{"compound": "A15 V3Pd", "space_group": "Pm-3n", "system": "Rh_{Pd} center, 1 in 8", "method": "r²SCAN", "density of states within about 0.4 eV of the Fermi level [states/eV per atom]": 1.229}